First-principles data

Q: What does DFT-PBE give for the (001) surface of Au (space group Fm-3m) (10.2 Å film) (remark: doubtful: it includes the strain energy of another functional's geometry)?
A: The surface energy σ is 0.89 J m-2.
In the lab, Au (fcc, Fm-3m) shows a mean surface energy of 1.4 J/m² (solid surface tension).

Task: estimate the DFT-PBEsol result for the (11-20) surface of Ga2BSbAs2 (space group P3m1) (7.8 Å film).
Answer: calculated bandgap energy 0.62 eV

Q: What does PET-OMat-S+D3(BJ) (machine-learned potential) give for the (10-10) surface of Na-Ba-Bi compound NaBaBi (space group P-62m) (22.3 Å film)?
A: The surface energy σ is 0.61 J m-2.

Q: What does PW91 give for a (001)-oriented TiGeSi surface (space group C2/c) (8.7 Å film)?
A: The work function Φ is 3.63 eV.

Q: What does DFT (LDA) give for the (010) surface of Cs3OCl (space group Pnma) (6.7 Å film)?
A: The VBM depth below vacuum is 1.72 eV.

Q: What does vdW-DF-cx give for strontium palladium gold germanide (Sr2Pd3AuGe4) (space group C222) (remark: doubtful: it includes the strain energy of another functional's geometry)?
A: The mixing energy relative to SrPd2Ge2 and SrAu2Ge2 in the I4/mmm structure is -2.160 meV/atom.

Q: What does DFT-PBE give for neutral P_Cd (3-fold site) in potassium cadmium phosphide (KCd4P3) (space group R-3m) (under -3% of biaxial strain in the (0001) plane, 32-atom cell, from the pure elements) (remark: doubtful: it includes the strain energy of another functional's geometry)?
A: The defect formation enthalpy ΔH_f is 1.20 eV.

Q: What does MACE-MPA-0 (machine-learned potential) give for Cu2GaBSe4 (space group I-4)?
A: The polycrystalline shear modulus in the Voigt-Reuss-Hill approximation is 29.01 GPa, the isotropic Young's modulus in the Voigt–Reuss–Hill (VRH) scheme is 76.38 GPa, the elastic tensor component C11 is 94.15 GPa, the elastic tensor component C12 is 55.89 GPa, the elastic tensor component C13 is 57.34 GPa and the elastic tensor component C33 is 94.27 GPa.

Task: estimate the DFT-PBE result for the (11-20) surface of CuPt-ordered Ga2AsSb (space group R3m) (6.3 Å film).
Answer: conduction band minimum below the vacuum level 4.62 eV

Task: estimate the DFT (LDA) result for cubic lanthanum sesquioxide (remark: doubtful: it includes the strain energy of another functional's geometry).
Answer: ΔE_f -3.62 eV/atom
Measurements on La2O3 (A-type (hexagonal), P-3m1) find a formation enthalpy of -1793 kJ/mol, or -3.717 eV/atom (298.15 K, combustion calorimetry).

Q: What does DFT-PBEsol give for a (100)-oriented FeSr2O3Cl surface (space group P4/nmm) (7.7 Å film) (remark: not the ground state)?
A: The work function Φ is 3.60 eV.

Task: estimate the MACE-MPA-0+D3(BJ) (machine-learned potential) result for Pb3Si2GeCl18 (space group R32).
Answer: ΔE_f -1.20 eV/atom

Q: What does DFT-PBEsol give for a (111)-oriented L12 In3Y surface (5.3 Å film)?
A: The work function Φ is 3.58 eV.

Q: What does optB88-vdW give for Bi2Sb2S3Te3 (space group C2/m) (remark: doubtful: the gap is so narrow that the bands may be inverted)?
A: The m_h* (harmonic average over directions) is 0.151 m_0.

Q: What does SevenNet-l3i5 (machine-learned potential) give for a neutral Cl vacancy (3-fold site) in BaCl2 (space group Pnma) (24-atom cell, Cl-rich)?
A: The defect formation enthalpy ΔH_f is 3.05 eV.

Q: What does DFT-r2SCAN give for ordered Cd0.5Hg0.5Te (space group R3m)?
A: The unit cell dimension a is 4.647 Å, the c is 22.72 Å, the D_calc is 6.661 g/cm3, the mean nearest-neighbour (NN) spacing is 2.842 Å and the shortest nearest-neighbor distance is 2.839 Å.